Computed values

compound, system, theory, remark, result
"hydroxylated α-cristobalite SiO2(101) (single silanols, 4.9 OH/nm²)", "band of the torsion of OH bonded to Si (one mode per cell) at the reacting site after the step Mg-O-H* + Hf(NMe2)4 → Mg-O-Hf(NMe2)3* + HNMe2 (earlier: MgCp2 binds at O-H and loses Cp as CpH, then H2O replaces the grafted group's Cp with OH, releasing CpH), slab model with a cell area of 1.6 nm²", GGA-PBEsol, such values missed their lab check in r2SCAN+rVV10; the product may have lower forms, harmonic wavenumber 997 cm-1
otherwise hydrogen-terminated Si(110) surface, "band of the Si-H stretch of SiH bonded to three Si (one mode per cell) beside the reacting site before the step H2O(g) → OH* + H* (at two bonded surface atoms (bare Si and bare Si)), slab model with a cell area of 1.3 nm²", r2SCAN+rVV10, -, harmonic wavenumber 2140 cm-1; anharmonic wavenumber (Morse estimate) 2059 cm-1; harmonic wavenumber with D in place of H 1539 cm-1
"GaN(10-10), with one NH2 on each top Ga and one H on each top N", "band of the rock of NH2 bonded to Ga (the lower in wavenumber of 2 such; one mode per cell) at the reacting site after the step N-H* + HfCl4 → N-HfCl3* + HCl, 1.0 nm² cell", rev-vdW-DF2, the product may have lower forms, harmonic wavenumber 788 cm-1
clean Ir(111), "band of the torsion of CH3 bonded to N (mixed with the skeletal bend at Ir bonded to 9 Ir and N; skeletal bend at N bonded to two C and two Ir; one mode per cell) at the reacting site after the step SiMe3* → SiMe2* + Me* (earlier: SiMe3(NMe2) dissociates at its bond to NMe2), slab model with a cell area of 1.0 nm²", rev-vdW-DF2, such values missed their lab check in r2SCAN+rVV10; the product may have lower forms, harmonic wavenumber 326 cm-1
monoclinic hafnium(IV) oxide, "titanium–oxygen defect pair (Ti_Hf–O_i), charge +1, C1 symmetry, local vibrational mode: the only one, mainly a stretch of O-O", HSE06 at r2SCAN's lattice, "its lab check passed, but had no case like this", harmonic wavenumber 1100 cm-1
clean Ru(0001), "band of the Ru-Ti stretch of Ti bonded to three Cl and Ru (mixed with the Ti-Cl stretch of Cl bonded to two Ru and Ti; one mode per cell) at the reacting site after the step TiCl4 → TiCl3* + Cl*, slab model with a cell area of 1.0 nm²", r2SCAN+rVV10, such values missed their lab check in r2SCAN+rVV10; the product may have lower forms, harmonic wavenumber 319 cm-1
β-Si3N4(0001) with 6.0 NH2 and 6.0 NH per nm², "band of the antisymmetric Si-N stretch of N bonded to Hf and three Si (mixed with the Si-N stretch of NH bonded to Hf and Si; the lower in wavenumber of 2 such; one mode per cell) at the reacting site after the step N-Hf(NH2)(NMe2)2* + NH3 → N-Hf(NH2)2(NMe2)* + HNMe2 (earlier: Hf(NMe2)4 binds at N-H and loses NMe2 as HNMe2, then NH3 replaces the grafted group's NMe2 with NH2, releasing HNMe2), 1.5 nm² cell", rev-vdW-DF2, such values missed their lab check in r2SCAN+rVV10; the product may have lower forms, harmonic wavenumber 862 cm-1